Simulation summary

Calculations on HfZrSi2O8 (I-4m2) (at 300 K) with r2SCAN yield a cutoff frequency for 50% of the phonon heat transport in 100 nm grains of 110 1/cm and a cutoff frequency for 90% of the phonon heat transport in 100 nm grains of 330 1/cm. Calculations on holmium tantalate (P2/c) (600 K) with r2SCAN yield a cutoff frequency for 50% of the phonon heat transport in 100 nm grains of 83 1/cm and a cutoff frequency for 90% of the phonon heat transport in 100 nm grains of 456 1/cm. Calculations on Y3ScO6 (Cmc21) (300 K) with r2SCAN yield a cutoff frequency for 50% of the phonon heat transport in 100 nm grains of 78 1/cm and a cutoff frequency for 90% of the phonon heat transport in 100 nm grains of 240 1/cm. Calculations on V2Co2GaSb (I-42d) (300 K) with r2SCAN yield a cutoff frequency for 50% of the phonon heat transport in 100 nm grains of 92 1/cm and a cutoff frequency for 90% of the phonon heat transport in 100 nm grains of 212 1/cm.